When gaseous SiH(SH) (name: hydrido(sulfanyl)silicon) is calculated with binary-encounter-Bethe (BEB) theory on Hartree-Fock orbitals with an ωB97M-V threshold (remark: not checked against measurements), the peak total electron-impact ionization cross section is 8.17 Å² and the electron energy at the peak of the ionization cross section is 56 eV.

We ran binary-encounter-Bethe (BEB) theory on Hartree-Fock orbitals with an ωB97M-V threshold on gaseous Ta(NtBu)Br3 (name: tribromo(tert-butylimido)tantalum) (remark: not checked against measurements; Hartree-Fock's electronic state may differ from DFT's) and found that its peak total electron-impact ionization cross section is 27.3 Å² and its electron energy at the peak of the ionization cross section is 70 eV.

When gaseous GeMe(OMe)3 (name: trimethoxy(methyl)germane) is calculated with binary-encounter-Bethe (BEB) theory on Hartree-Fock orbitals with an ωB97M-V threshold (remark: not checked against measurements), the peak total electron-impact ionization cross section is 18.1 Å² and the electron energy at the peak of the ionization cross section is 84 eV.

We ran binary-encounter-Bethe (BEB) theory on Hartree-Fock orbitals with an ωB97M-V threshold on gaseous SnH2I2 (name: dihydridodiiodotin) (remark: not checked against measurements) and found that its peak total electron-impact ionization cross section is 15.0 Å² and its electron energy at the peak of the ionization cross section is 54 eV.

We ran binary-encounter-Bethe (BEB) theory on Hartree-Fock orbitals with an ωB97M-V threshold on gaseous PbH2 (name: lead dihydride) (remark: not checked against measurements; too low, as an outer core shell is left out) and found that its peak total electron-impact ionization cross section is 5.87 Å² and its electron energy at the peak of the ionization cross section is 47 eV.

When gaseous PtMe (name: methylplatinum) is calculated with binary-encounter-Bethe (BEB) theory on Hartree-Fock orbitals with an ωB97M-V threshold (remark: not checked against measurements; its ionization threshold is unsure; Hartree-Fock's electronic state may differ from DFT's), the peak total electron-impact ionization cross section is 10.0 Å² and the electron energy at the peak of the ionization cross section is 72 eV.

We ran binary-encounter-Bethe (BEB) theory on Hartree-Fock orbitals with an ωB97M-V threshold on gaseous SiFBrI (name: bromofluoroiodosilyl radical) (remark: not checked against measurements) and found that its peak total electron-impact ionization cross section is 12.2 Å² and its electron energy at the peak of the ionization cross section is 64 eV.

We ran binary-encounter-Bethe (BEB) theory on Hartree-Fock orbitals with an ωB97M-V threshold on gaseous TaF5(SMe2) (name: (dimethyl sulfide)pentafluorotantalum) (remark: not checked against measurements; Hartree-Fock's electronic state may differ from DFT's) and found that its peak total electron-impact ionization cross section is 15.6 Å² and its electron energy at the peak of the ionization cross section is 100 eV.

We ran binary-encounter-Bethe (BEB) theory on Hartree-Fock orbitals with an ωB97M-V threshold on gaseous VOCl (name: chlorooxovanadium) (remark: not checked against measurements; Hartree-Fock's electronic state may differ from DFT's) and found that its peak total electron-impact ionization cross section is 7.75 Å² and its electron energy at the peak of the ionization cross section is 82 eV.

We ran binary-encounter-Bethe (BEB) theory on Hartree-Fock orbitals with an ωB97M-V threshold on gaseous SiH2(OSiH3) (name: dihydrido(siloxo)silicon) (remark: not checked against measurements) and found that its peak total electron-impact ionization cross section is 9.11 Å² and its electron energy at the peak of the ionization cross section is 68 eV.

We ran binary-encounter-Bethe (BEB) theory on Hartree-Fock orbitals with an ωB97M-V threshold on gaseous WS (name: tungsten monosulfide) (remark: not checked against measurements; its ionization threshold is unsure; Hartree-Fock's electronic state may differ from DFT's; a ground state's spin is unsure) and found that its peak total electron-impact ionization cross section is 9.01 Å² and its electron energy at the peak of the ionization cross section is 58 eV.

When gaseous SbMe2(SMe) (name: (methanethiolato)dimethylantimony) is calculated with binary-encounter-Bethe (BEB) theory on Hartree-Fock orbitals with an ωB97M-V threshold (remark: not checked against measurements), the peak total electron-impact ionization cross section is 17.4 Å² and the electron energy at the peak of the ionization cross section is 64 eV.

When gaseous PtBr(CO) (name: bromo(carbonyl)platinum) is calculated with binary-encounter-Bethe (BEB) theory on Hartree-Fock orbitals with an ωB97M-V threshold (remark: not checked against measurements; Hartree-Fock's electronic state may differ from DFT's), the peak total electron-impact ionization cross section is 12.2 Å² and the electron energy at the peak of the ionization cross section is 74 eV.

We ran binary-encounter-Bethe (BEB) theory on Hartree-Fock orbitals with an ωB97M-V threshold on gaseous BCl3(OH2) (name: aquatrichloroboron) (remark: not checked against measurements) and found that its peak total electron-impact ionization cross section is 13.2 Å² and its electron energy at the peak of the ionization cross section is 74 eV.

When gaseous ZrH2F2 (name: difluorodihydridozirconium) is calculated with binary-encounter-Bethe (BEB) theory on Hartree-Fock orbitals with an ωB97M-V threshold (remark: not checked against measurements; Hartree-Fock's electronic state may differ from DFT's), the peak total electron-impact ionization cross section is 6.43 Å² and the electron energy at the peak of the ionization cross section is 92 eV.

When gaseous SeMe(CF3) (name: methyl(trifluoromethyl)selenium) is calculated with binary-encounter-Bethe (BEB) theory on Hartree-Fock orbitals with an ωB97M-V threshold (remark: not checked against measurements), the peak total electron-impact ionization cross section is 10.4 Å² and the electron energy at the peak of the ionization cross section is 88 eV.